At the PBEsol (partly with r2SCAN force constants) + T-matrix and Boltzmann transport level, Au(i) in 3C-SiC [No. 216] (q = +1, no scattering by free electrons or holes) (remark: the same calculation in r2SCAN missed its lab check on dopants that give free carriers; the defect's scattering is probably a little low; rough, as it's largely extrapolated to long waves; from a small supercell, whose images affect the defect strongly) shows a phonon thermal conductivity at 300 K and a defect density of 1 × 10²¹ cm⁻³ of 28.7 W m-1 K-1.